Computed values

formula  symmetry  case  functional  distance from the Rh atom to its nearest neighbour, As (charge +2) [Å]  displacement of the Rh atom from the lattice site (charge +2) [Å]  distance from the Rh atom to its nearest neighbour, As (charge +1) [Å]  displacement of the Rh atom from the lattice site (charge +1) [Å]  distance from the Rh atom to its nearest neighbour, As (charge 0) [Å]  displacement of the Rh atom from the lattice site (charge 0) [Å]
ordered In0.25Al0.75As  P-43m, no. 215  Rh_In, atomically ordered alloy  HSE06  2.38  0.03  2.40  0.08  2.43  0.01